α-cristobalite SiO2(101) with 4.9 single silanols per nm², gain peak (mostly the N-H stretch of NH bonded to C and Hf) in the infrared difference spectrum (after less before, reacting groups only, field normal to the surface, 20 cm-1 line width) of the step O-HfCl3* + MeNH2 → O-HfCl2(NHMe)* + HCl (earlier: HfCl4 binds at O-H and loses Cl as HCl), 1.6 nm² cell / r2SCAN+rVV10 (remark: not checked against measurements; the product may have lower forms) / infrared intensity gained (per cell, as that of one line of the same height) 4.3 km/mol